DFT results

Formula & Space group & Case & Theory & Remark & Result \\
\hline
LiPt & P-6m2 & - & LAK & not checked against measurements & (ρ₀λ)_a, constant mean free path 7.17 ×10⁻¹⁶ Ω m²; c-axis ρ₀λ figure of merit in the constant-mean-free-path approximation 34.8 ×10⁻¹⁶ Ω m²; product of bulk resistivity and electron mean free path, averaged over current directions, with constant mean free path 9.75 ×10⁻¹⁶ Ω m² \\
Ca3Tl5 & Cmcm & r2SCAN structure, axes b < a < c & LAK & - & (ρ₀λ)_a, constant mean free path 26.5 ×10⁻¹⁶ Ω m²; ρλ along the b axis at constant λ 29.3 ×10⁻¹⁶ Ω m²; c-axis ρ₀λ figure of merit in the constant-mean-free-path approximation 25.0 ×10⁻¹⁶ Ω m²; resistivity-mean free path product ρλ in the constant-λ approximation (from the orientationally averaged conductivity) 26.8 ×10⁻¹⁶ Ω m² \\
rhombohedral Mo6S8Sb & R-3, #148 & cell and coordinates from the r²SCAN meta-GGA & r²SCAN + SOC & - & (ρ₀λ)_a, constant mean free path 69.1 ×10⁻¹⁶ Ω m²; c-axis ρ₀λ figure of merit in the constant-mean-free-path approximation 26.8 ×10⁻¹⁶ Ω m²; resistivity-mean free path product ρλ in the constant-λ approximation (from the orientationally averaged conductivity) 45.2 ×10⁻¹⁶ Ω m² \\
tetragonal HfNi2Si2 & I4/mmm, #139 & - & TASK & not checked against measurements & (ρ₀λ)_a, constant mean free path 12.1 ×10⁻¹⁶ Ω m²; c-axis ρ₀λ figure of merit in the constant-mean-free-path approximation 7.09 ×10⁻¹⁶ Ω m²; product of bulk resistivity and electron mean free path, averaged over current directions, with constant mean free path 9.80 ×10⁻¹⁶ Ω m² \\
hexagonal Pd5Sr & P6/mmm, #191 & - & HSE & not checked against measurements; this method has a lower state, which isn't used & (ρ₀λ)_a, constant mean free path 14.4 ×10⁻¹⁶ Ω m²; c-axis ρ₀λ figure of merit in the constant-mean-free-path approximation 7.91 ×10⁻¹⁶ Ω m²; product of bulk resistivity and electron mean free path, averaged over current directions, with constant mean free path 11.3 ×10⁻¹⁶ Ω m² \\
cubic BRh6Ti2 & Fm-3m, #225 & cell and coordinates from the r²SCAN meta-GGA & r²SCAN + SOC & - & ρλ at constant λ 11.0 ×10⁻¹⁶ Ω m² \\
hexagonal Ga4LiY & P-6m2, #187 & cell and coordinates from the r²SCAN meta-GGA & LAK & - & (ρ₀λ)_a, constant mean free path 91.3 ×10⁻¹⁶ Ω m²; c-axis ρ₀λ figure of merit in the constant-mean-free-path approximation 126 ×10⁻¹⁶ Ω m²; resistivity-mean free path product ρλ in the constant-λ approximation (from the orientationally averaged conductivity) 101 ×10⁻¹⁶ Ω m² \\
orthorhombic NPV3 & Cmcm, #63 & - & GGA-PBEsol & not checked against measurements & (ρ₀λ)_a, constant mean free path 8.98 ×10⁻¹⁶ Ω m²; ρλ along the b axis at constant λ 16.3 ×10⁻¹⁶ Ω m²; c-axis ρ₀λ figure of merit in the constant-mean-free-path approximation 8.48 ×10⁻¹⁶ Ω m²; product of bulk resistivity and electron mean free path, averaged over current directions, with constant mean free path 10.3 ×10⁻¹⁶ Ω m² \\
NbOsTe4 & Pmn21 & r2SCAN structure, axes a < b < c & LAK & without dispersion, so weakly bound layers or chains may lie too far apart & (ρ₀λ)_a, constant mean free path 28.1 ×10⁻¹⁶ Ω m²; ρλ along the b axis at constant λ 97.6 ×10⁻¹⁶ Ω m²; c-axis ρ₀λ figure of merit in the constant-mean-free-path approximation 188 ×10⁻¹⁶ Ω m²; resistivity-mean free path product ρλ in the constant-λ approximation (from the orientationally averaged conductivity) 58.6 ×10⁻¹⁶ Ω m² \\
orthorhombic RuSiY & Pnma, #62 & r²SCAN meta-GGA geometry, axes labelled c, a, b from longest to shortest & HSE & - & (ρ₀λ)_a, constant mean free path 32.3 ×10⁻¹⁶ Ω m²; ρλ along the b axis at constant λ 13.1 ×10⁻¹⁶ Ω m²; c-axis ρ₀λ figure of merit in the constant-mean-free-path approximation 18.2 ×10⁻¹⁶ Ω m²; resistivity-mean free path product ρλ in the constant-λ approximation (from the orientationally averaged conductivity) 18.5 ×10⁻¹⁶ Ω m² \\
cubic palladium hydride & Fm-3m, #225 & cell and coordinates from the r²SCAN meta-GGA & r²SCAN + SOC & the lattice has imaginary phonons at 295 K in one or more functionals & ρλ at constant λ 8.96 ×10⁻¹⁶ Ω m² \\
Ir5Sn7 & I4mm & r2SCAN structure & r²SCAN & - & (ρ₀λ)_a, constant mean free path 25.4 ×10⁻¹⁶ Ω m²; c-axis ρ₀λ figure of merit in the constant-mean-free-path approximation 39.4 ×10⁻¹⁶ Ω m²; resistivity-mean free path product ρλ in the constant-λ approximation (from the orientationally averaged conductivity) 28.8 ×10⁻¹⁶ Ω m² \\